Simulation summary

Cl-covered Si(110), reaction H(g) + Cl* → HCl(g) (abstraction by a radical) at a surface Si atom, in-plane supercell area 1.25 nm² by HSE06-D3(BJ)//r2SCAN+rVV10 (remark: not checked against measurements; includes the strain of a crowded layer) → binding energy before reaction (negative if bound) -0.01 eV, energy change on going from the separated reactants to the separated products -0.85 eV, reaction energy to the adsorbed product state, referenced to the separated reactants, before desorption -1.10 eV, desorption energy E_des (gaseous product) 0.24 eV
(101) surface of α-cristobalite SiO2 with 4.9 fluorine atoms per square nanometer, etch step (*O)2SiF2 + HF(g) → (*O)SiF3 + *OH (HF breaking the Si-O back bond; once the site has reacted with 1 HF), A_cell = 1.63 nm² by RPBE//r2SCAN+rVV10 (remark: not checked against measurements) → binding energy of the reactant to the surface (negative if bound) 0.09 eV, product energy relative to the separated reactants 0.14 eV, reaction energy from separated reactants to product at the most favorable site found -0.29 eV